First-principles data

- Al3Sc (space group Pm-3m), unsupported (111) film with a thickness of 3.07 nm, made, slab of 13 atomic layers, ordered F adlayer (3.5 atoms/nm²) on the top surface, 300 K, transport along [10-1], projected onto atomic spheres: r2SCAN proportion of conductance from surface states in the ballistic limit (weight within 5 Å of the surface exceeding 75%) 4 %